Calculated properties

The H-N pair (H_i–N_O) in polar orthorhombic hafnium oxide [Pca21] (defect charge +2, O site with CN = 3, C1 point symmetry) was studied in HSE06 at r2SCAN's lattice, where its distance H···O (to the nearest acceptor that the defect's H faces) equals 2.232 Å and its bond length N-H (at the defect) equals 1.014 Å.

N on O's site next to interstitial H in rutile GeO2 [P42/mnm] (charge 0, Cs symmetry) was studied in r²SCAN, where its distance H···O (to the nearest acceptor that the defect's H faces) equals 1.977 Å, its bond length N-H (at the defect) equals 1.018 Å and its net spin moment equals 0 μB.